crystal  case  theory  remark  E$_{vac}$ − E$_{VBM}$ [eV]
AsGa  (110) film, approx. thickness 8 Å, Sb instead of the outermost As  HSE06@PBE  -  4.7
CdCl$_2$  In-for-Cd substitution in a sheet, with 25% indium  r2SCAN  doubtful  5.2